Computed values

r2SCAN meta-GGA predicts that LaSc₂Ir₉ [R3̄m] has a ρλ figure of merit along the worst transport axis of 13.2 ×10⁻¹⁶ Ω m².

r2SCAN meta-GGA predicts that CeRhGe [Pnma] has a ρλ figure of merit along the worst transport axis of 145 ×10⁻¹⁶ Ω m².

r2SCAN meta-GGA gives Ti₃MnCo₂ [P4/mmm] a ρλ figure of merit along the worst transport axis of 14.9 ×10⁻¹⁶ Ω m² and a spin polarization of the current of 39 %.

r2SCAN meta-GGA gives RhPd [R3̄m] a ρλ figure of merit along the worst transport axis of 5.44 ×10⁻¹⁶ Ω m².

r2SCAN meta-GGA gives ScCuAu₄Al₂ [R3̄m] a ρλ figure of merit along the worst transport axis of 13.2 ×10⁻¹⁶ Ω m².

r2SCAN meta-GGA predicts that MnNi₂Pt [P4/mmm] has a ρλ figure of merit along the worst transport axis of 10.4 ×10⁻¹⁶ Ω m² and a spin polarization of the current of 52 %.

r2SCAN meta-GGA predicts that tantalum disilicide (TaSi₂) [I4/mmm] has a ρλ figure of merit along the worst transport axis of 15.6 ×10⁻¹⁶ Ω m².

r2SCAN meta-GGA predicts that MnInCrSe₃ [Cmcm] has a ρλ figure of merit along the worst transport axis of 98.0 ×10⁻¹⁶ Ω m² and a spin polarization of the current of -4 %.

r2SCAN meta-GGA predicts that TiCoNi2 [I4/mmm] has a ρλ figure of merit along the worst transport axis of 15.6 ×10⁻¹⁶ Ω m² and a spin polarization of the current of 16 %.

r2SCAN meta-GGA predicts that Pt5InGa [P4/mmm] has a ρλ figure of merit along the worst transport axis of 12.0 ×10⁻¹⁶ Ω m².

r2SCAN+rVV10 gives YSb₄Te₇ [P3̄m1] a ρλ figure of merit along the worst transport axis of 97.9 ×10⁻¹⁶ Ω m².

r2SCAN meta-GGA predicts that Ir₂Ga [P2/m] has a ρλ figure of merit along the worst transport axis of 14.8 ×10⁻¹⁶ Ω m².